Calculated properties

crystal	space group	case	theory	remark	defect formation energy [eV]
Zn3S2Te	Imm2, orthorhombic	neutral Te vacancy (V_Te), 30-atom cell, from the pure elements	DFT (LDA)	doubtful: it includes the strain energy of another functional's geometry	3.02
VZrHf2Se8	P2/m, monoclinic	neutral Hf vacancy (Vac_Hf) (site 2 of 2), 24-atom cell, from the pure elements	rVV10	doubtful: this method may have relaxed the cell to another structure than the given one	6.41
Co3NiP4	Pm	neutral Ni vacancy, 32-atom cell, from the pure elements	DFT-r2SCAN	-	1.12
SnAl5CaBa4	P-6m2, hexagonal	neutral Al vacancy (V_Al) (3-fold site), 33-atom cell, from the pure elements	DFT (LDA)	doubtful: it includes the strain energy of another functional's geometry	1.28
BaPtSnGe2	I4mm	neutral O interstitial, 25-atom cell, from the pure elements	DFT-PBEsol	-	-2.24
TaHf4Se10	P-3m1, trigonal	neutral F interstitial (F_i), 45-atom cell, from the pure elements	SevenNet-l3i5 (machine-learned potential)	doubtful: it includes the strain energy of another functional's geometry	-1.88
ZnRhSc2	Fm-3m, cubic	neutral antisite Sc on the Zn sublattice (Sc_Zn), 32-atom cell, from the pure elements	r2SCAN+SOC	-	1.76
Ga2YLa	P4/mmm, tetragonal	neutral La vacancy (V_La), 32-atom cell, from the pure elements	DFT-r2SCAN	-	1.94
ordered MoSe1.5Te0.5	R3m, rhombohedral	neutral Se vacancy (V_Se) (site 1 of 3), 24-atom cell, from the pure elements	r2SCAN+rVV10	-	3.27
YO	R-3m	neutral O vacancy, 28-atom cell, Y-rich	DFT-r2SCAN	-	0.64
ZnCdMgO3	P2/m, monoclinic	neutral O vacancy (V_O) (next to 2 Cd and 4 Mg), 24-atom cell, from the pure elements	r2SCAN+D3(BJ)	-	4.65
Cu2FeSc8	C2/m, monoclinic	neutral native Sc interstitial (Sc_i), 33-atom cell, from the pure elements	vdW-DF2	doubtful: it includes the strain energy of another functional's geometry	2.47
K2Po (potassium polonide)	Fm-3m, cubic	neutral K vacancy (V_K), 24-atom cell, Po-rich	DFT (LDA)	doubtful: it includes the strain energy of another functional's geometry	1.51
HgAl2SeTe3	P1	neutral Al vacancy (site 1 of 2), 35-atom cell, from the pure elements	SevenNet-l3i5 (machine-learned potential)	-	2.16
CdZr	P4/nmm, tetragonal	neutral Cd vacancy (V_Cd), 36-atom cell, Cd-rich	DFT-HSE06	doubtful: it includes the strain energy of another functional's geometry	1.33
SnSi7Ge8	P-42m	neutral Si vacancy (site 4 of 4), 32-atom cell, from the pure elements	PET-OMAD-S (machine-learned potential)	-	2.44
Y8GeAs3Te3	R-3m, rhombohedral	neutral Y vacancy (V_Y) (6-fold site), 30-atom cell, from the pure elements	DFT-r2SCAN	-	2.69
NbTi4CN4	I4/mmm, tetragonal	neutral N vacancy (V_N) (next to 6 Ti), 50-atom cell, from the pure elements	DFT-HSE06	doubtful: it includes the strain energy of another functional's geometry	2.49
spinel MnYb2Se4	-	neutral Mn vacancy (V_Mn), 28-atom cell, from the pure elements	DFT-r2SCAN	doubtful: it includes the strain energy of another functional's geometry	3.35
Be2BaN2	I4/mcm, tetragonal	neutral native N interstitial (N_i), 30-atom cell, from the pure elements	DFT-HSE06	doubtful: it includes the strain energy of another functional's geometry	1.84
Pt4TiS10	P-3m1, trigonal	neutral S vacancy (V_S) (site 1 of 5), 45-atom cell, from the pure elements	rVV10	-	2.03
ZrRuSi	Cc	neutral Ru-on-Zr antisite (11-fold site), 36-atom cell, from the pure elements	r2SCAN+SOC	-	2.22
ordered Si0.5Ge0.1Sn0.4	I-4m2, tetragonal	neutral Si vacancy (V_Si) (site 1 of 3), 30-atom cell, from the pure elements	DFT-PBEsol	-	1.55
Pt14FeTa	P4/mmm, tetragonal	neutral antisite Fe on the Pt sublattice (Fe_Pt) (site 3 of 5), 32-atom cell, from the pure elements	DFT-PBEsol	-	-0.17
V5P3N	P63/mcm, hexagonal	neutral vanadium vacancy (Vac_V) (8-fold site), 36-atom cell, from the pure elements	r2SCAN+rVV10	-	0.65
Ti2Ta2CoAl7	Imm2	neutral H interstitial, 24-atom cell, from the pure elements	DFT-PBEsol	-	-0.05
ordered In0.375Ga0.625N	Cm, monoclinic	neutral Ga vacancy (V_Ga) (site 3 of 3), 32-atom cell, from the pure elements	WC	doubtful: it includes the strain energy of another functional's geometry	7.41
HfY5N6	C2/m, monoclinic	neutral Y vacancy (V_Y) (site 1 of 3), 36-atom cell, from the pure elements	DFT-PBEsol	-	5.42
Al3CuTi2	P3m1, trigonal	neutral Al vacancy (V_Al) (site 2 of 3), 24-atom cell, from the pure elements	OFR2	doubtful: it includes the strain energy of another functional's geometry	1.24
BaPbF6	R-3m	neutral F vacancy, 24-atom cell, from the pure elements	DFT-PBEsol	-	2.82
Rb2GeF6 (rubidium hexafluorogermanate)	P63mc, hexagonal	neutral native Rb interstitial (Rb_i), 36-atom cell, from the pure elements	GAM	doubtful: it includes the strain energy of another functional's geometry	1.89
shandite-type Tl2Pd3S2	-	neutral N interstitial (N_i), 28-atom cell, from the pure elements	DFT (LDA)	doubtful: it includes the strain energy of another functional's geometry	1.47